Calculated properties

orthorhombic MgMnS$_{2}$ (Pbcn) was studied in r²SCAN, where its net magnetic moment equals 0.00 μB per atom. monoclinic Ba$_{2}$La$_{2}$S$_{5}$ (C2/m) was studied in PBE, where its net magnetic moment equals 0.00 μB per atom. Within r2SCAN+rVV10, rhombohedral Cs$_{2}$CuInCl$_{6}$ (R$\bar{3}$m) is found to have a net magnetic moment of 0.00 μB per atom. rhombohedral CaPb$_{2}$As$_{2}$ (R$\bar{3}$m) was studied in r2SCAN+rVV10, where its net magnetic moment equals 0.00 μB per atom. Within r2SCAN+rVV10, monoclinic MgSe$_{2}$I (P2) is found to have a net magnetic moment of 0.00 μB per atom. Within r²SCAN, tetragonal ThOs$_{4}$B$_{4}$ (P4$_{2}$/n) is found to have a net magnetic moment of 0.00 μB per atom. Cr2Fe3Ge2 (R3m) was studied in PBE, where its net magnetic moment equals 0.29 μB per atom. Within HSE06, Sr3GeO5 (P-43m) is found to have a net magnetic moment of 0.00 μB per atom. Within HSEsol, trigonal Li$_{2}$Mg$_{3}$Te$_{4}$ (P$\bar{3}$m1) is found to have a net magnetic moment of 0.00 μB per atom. Within r2SCAN+U, orthorhombic CaMn$_{2}$PdO$_{6}$ (Cmmm) is found to have a net magnetic moment of 0.00 μB per atom. Within r²SCAN, hexagonal Hg$_{3}$AsS$_{4}$F (P6$_{3}$mc) is found to have a net magnetic moment of 0.00 μB per atom. orthorhombic lutetium scandium oxide (LuScO$_{3}$) (Cmcm) was studied in HSE06, where its net magnetic moment equals 0.00 μB per atom. Within PBE, tetragonal ZrSiSb (P4/nmm) is found to have a net magnetic moment of 0.00 μB per atom. Within HSE06, tetragonal CaFeO$_{2}$ (I4$_{1}$/amd) is found to have a net magnetic moment of 0.00 μB per atom. Within PBE, hexagonal Ho$_{3}$Mg$_{3}$RhAu$_{2}$ (P$\bar{6}$2m) (remark: 4f moments left out) is found to have a net magnetic moment of 0.00 μB per atom. monoclinic Rb$_{2}$LaSbSe$_{4}$ (Cm) was studied in r2SCAN+rVV10, where its net magnetic moment equals 0.00 μB per atom.